monoclinic Y2MoO6 in C2/c, No. 15 | r2SCAN+U | density: 5.36 g/cm³ | energy above competing phases: -42 meV/atom
Zn2GaO2N in Cmc21 | HSE06+D3 | calculated band gap: 2.70 eV